Compound & Space group & System & Theory & Remark & Effective activation energy at 300 °C of diffusion by the Au vacancy, formation plus migration (across (100)) [eV] & Effective activation energy at 300 °C of diffusion by the Al antisite-vacancy pair, formation plus migration (across (100)) [eV] & Effective activation energy at 300 °C of diffusion by the Au antisite-vacancy pair, formation plus migration (across (100)) [eV] & Effective activation energy at 300 °C of diffusion by the divacancy, formation plus migration (across (100)) [eV] & Effective activation energy at 300 °C of diffusion by the Al interstitial, formation plus migration (across (100)) [eV] \\
\hline
AlAu & P2$_1$/m & 0.2 at% Al above stoichiometry, axes chosen so that β = 92° & PBEsol + dilute-defect thermodynamics & the same calculation in r2SCAN missed its lab check on diffusion in compounds; a lower path may exist & 1.75 & 1.64 & 4.25 & 2.52 & 2.00 \\